Calculated properties

* NaTiO(AsO4) [P21/c, no. 14], at 300 K: r²SCAN upper cut-off frequency enclosing 50% of the integrated spectral thermal conductivity κ(ω) for 100 nm grains 76 cm^-1, upper cut-off frequency enclosing 90% of the integrated spectral thermal conductivity κ(ω) for 100 nm grains 478 cm^-1
* Cs5CdNi4F15 [P63/mmc]: r2SCAN+U average on-site force constant of Cs 42 N/m, average on-site force constant of Cd 155 N/m, average on-site force constant of Ni 235 N/m, average on-site force constant of F 89 N/m